DFT results

Task: estimate the rVV10 result for Hf3Se5Te (space group P3m1).
Answer: formation enthalpy -1.2 eV atom⁻¹

Q: What does WC give for MgYAl4 (space group Immm) (remark: doubtful: it includes the strain energy of another functional's geometry)?
A: The formation enthalpy is -0.3 eV atom⁻¹.

Q: What does DFT (LDA) give for Ba3SiSe5 (space group I4/mcm) (remark: doubtful: it includes the strain energy of another functional's geometry)?
A: The formation enthalpy is -1.6 eV atom⁻¹.

Task: estimate the RPA@r²SCAN result for In2SbSe (space group P4/mmm).
Answer: formation enthalpy -0.3 eV atom⁻¹

Task: estimate the r²SCAN+SOC result for Hf2GaC (space group R3m).
Answer: formation enthalpy -0.8 eV atom⁻¹

Q: What does DFT-r2SCAN give for YGa3O6 (space group R3)?
A: The formation enthalpy is -2.5 eV atom⁻¹.

Task: estimate the RPA@r²SCAN result for BaPbF4 (space group P4/mmm).
Answer: formation enthalpy -3.3 eV atom⁻¹

Task: estimate the DFT-HSE06 result for Mg3Y3RhSi2 (space group P-62m) (remark: doubtful: it includes the strain energy of another functional's geometry).
Answer: formation enthalpy -0.7 eV atom⁻¹